HSE06 hybrid DFT predicts that Li on Mg's site next to N on O's site in MgO (Fm-3m) (charge -1, spin 1/2, about C4v symmetry, nucleus: N with 5 Mg at 2.10 to 2.14 Å and 1 Li at 2.23 Å, part of the defect and with the most spin) has an isotropic hyperfine parameter A$_{iso}$ of ¹⁴N of 14.2 MHz, a ¹⁴N anisotropic hyperfine constant b (A∥ = a + 2b) of 36.3 MHz, a ¹⁴N NQCC of 6.99 MHz, an electric field gradient asymmetry parameter of 0.00, a net unpaired spin inside the atomic Voronoi polyhedron of 0.802 electrons and a l = 0 projected spin population in the atom's PAW sphere of 0.016 electrons.